Calculated properties

Formula; Space group; Case; Functional; Remark; Result; measured
AlB2P2As; Imm2; -3% uniaxial deformation along [010]; PET-OMAD-S (machine-learned potential); -; volume 14.5 Å³/atom; -
SnSiO4; F-43m; -; LDA; without LO-TO splitting; highest zone-center phonon frequency 1085 cm-1; -
SiC; P21; -; LDA; doubtful: the gap is so narrow that the bands may be crossed or inverted; calculated smallest direct gap 0.404 eV; SiC (3C, F-43m): smallest direct gap 6.0 eV (298 K)
Al3NPAs; P3m1; -1.5% uniaxial deformation along [0001]; MACE-MPA-0 (machine-learned potential); -; "energy relative to the unstrained cell 2.164 meV/atom; uniaxial stress, positive in tension -2.590 GPa"; -
VCo2NiSi2; Pmn21; -; PBE; -; density of states within about 0.4 eV of the Fermi level 0.990 states/eV per atom; -
InGaTe2; I222; -; PBEsol; -; "lattice constant a 6.829 Å; lattice constant b 8.106 Å; lattice constant c 8.150 Å; density 6.474 g/cm³; mean distance to the nearest neighbour 2.861 Å"; -
Cu6SeS5; Cm; (010) in-plane biaxial strain of -2.4%, no out-of-plane cell relaxation; r2SCAN; -; "mean distance to the nearest neighbour 2.189 Å; shortest distance from Se to its first shell of neighbours 2.219 Å; longest distance from Se to its first shell of neighbours 2.336 Å"; -
Nb4C3N; Pm-3m; in the unit cell of Zr4C3N; PBEsol; -; "shear modulus (Hill average) 137.0 GPa; Young's modulus (Hill average) 323.1 GPa; elastic constant C11 359.7 GPa; elastic constant C12 71.66 GPa; elastic constant C44 132.6 GPa"; -
Ru3Rh; R-3m; -; PW91; -; calculated band gap 0.00 eV; -
MnIr2Au; Pmm2; -; PBEsol; "not the ground state; doubtful: it includes the strain energy of another functional's geometry"; formation energy 0.15 eV/atom; -
Ni2GeSi; P21/m; under biaxial strain of +1.2% in the (001) plane; MACE-MPA-0 (machine-learned potential); -; volume 13.0 Å³/atom; -
ZrSSe; P63mc; -; r²SCAN+D3(BJ); -; volume 24.4 Å³/atom; -